With DFT (PBEsol), we obtain for AlRhPd2 in P4/mmm an electronic density of states near the Fermi level (within about 0.2 eV) of 0.922 states/eV per atom, an average electron speed at the Fermi level of 3.832 10⁵ m/s, a G_VRH of 73.71 GPa, a VRH Young's modulus of 197.8 GPa, a second-order elastic constant C11 of 258.6 GPa and a second-order elastic constant C12 of 194.1 GPa.